Computed values

* hexagonal intermetallic AuAg (112̄0) in P6̄m2, d_slab = 10.2 Å: EAM (force field) surface energy σ 1.12 J/m^2
* orthorhombic intermetallic Fe₂CoNi (110) in Pmmm, d_slab = 5.9 Å: DFT (LDA) surface energy σ 2.86 J/m^2
* orthorhombic nickel germanide (001), d_slab = 8.6 Å: DFT-PBEsol surface energy σ 1.69 J/m^2
* tetragonal cobalt nickel silicide CoNiSi₄ (101) in P4/mmm, d_slab = 9.2 Å: DFT-PBEsol surface energy σ 1.53 J/m^2
* cubic indium nitride (110), d_slab = 3.6 Å: PET-OMAD-S (machine-learned potential) surface energy σ 1.23 J/m^2
* L10 iron palladium (110), d_slab = 9.6 Å: DFT-PBE surface energy σ 1.77 J/m^2
* CaCdF4 in P4/mmm, (101) surface, 12.7 Å film: revPBE+D3(BJ) (remark: doubtful: it includes the strain energy of another functional's geometry) surface energy σ 0.56 J/m^2
* PdNiGe2 in Pmc21, (010) surface, 12.0 Å film: PET-OMat-S (machine-learned potential) surface energy σ 1.25 J/m^2